Simulation summary

Within the study of adsorption in HSE06 (starting from r2SCAN's structures), Li₅Cu₇(0 1 0) surface [C2/m, monoclinic] is found to have a hybrid-DFT (HSE06) adsorption energy for *S of -2.42 eV.
The (103) surface of Cu2PS4 [I-4] was studied in the study of adsorption in HSE06 (starting from r2SCAN's structures), where its hybrid-DFT (HSE06) adsorption energy for *S equals -0.24 eV.